Computed values

| Crystal | Space group | Theory | Result |
|---|---|---|---|
| α-PbO | P4/nmm | G₀W₀@r2SCAN, with spin-orbit coupling where it matters, at 300 K | DOS mass of electrons mde from G0W0 quasiparticle bands 0.66 m_e |
| Y₆TeO₁₂ | #148 | r2SCAN+rVV10 | net spin moment 0.00 μ_B/atom |